Computed values

According to MACE-MPA-0 (machine-learned potential), Ti$_3$Ta$_2$Co$_4$Cu in P4mm (remark: doubtful: it relaxed to a cell whose proportions differ from the given one's by over 8%; without LO-TO splitting) has a highest phonon wavenumber at q = 0 (without LO–TO splitting) of 284 cm^-1. At the DFT-PBE level, RbH in Fm$\bar{3}$m (fixed KH cell) (remark: without LO-TO splitting) shows a highest phonon wavenumber at q = 0 (without LO–TO splitting) of 544 cm^-1. According to PET-OMAD-S (machine-learned potential), Sc$_3$TiN$_4$ in Pm$\bar{3}$m (remark: without LO-TO splitting) has a highest phonon wavenumber at q = 0 (without LO–TO splitting) of 586 cm^-1. At the DFT-r2SCAN level, BaZrO$_2$Se in P4/mmm (under 5 GPa) (remark: without LO-TO splitting) shows a highest phonon wavenumber at q = 0 (without LO–TO splitting) of 360 cm^-1. At the SevenNet-l3i5 (machine-learned potential) level, GeSi$_3$O$_8$ in C2 (remark: without LO-TO splitting) shows a highest phonon wavenumber at q = 0 (without LO–TO splitting) of 1153 cm^-1. According to PET-OMAD-S (machine-learned potential), Sr$_2$CaMoO$_6$ in I4/m (remark: without LO-TO splitting) has a highest phonon wavenumber at q = 0 (without LO–TO splitting) of 792 cm^-1. At the PET-OMat-S (machine-learned potential) level, Y$_2$ScInN$_4$ in R3m (remark: without LO-TO splitting) shows a highest phonon wavenumber at q = 0 (without LO–TO splitting) of 577 cm^-1. At the MACE-MPA-0 (machine-learned potential) level, MgHgSe$_2$ in R3m (under biaxial strain of +0.8% in the (0001) plane) (remark: without LO-TO splitting) shows a highest phonon wavenumber at q = 0 (without LO–TO splitting) of 259 cm^-1.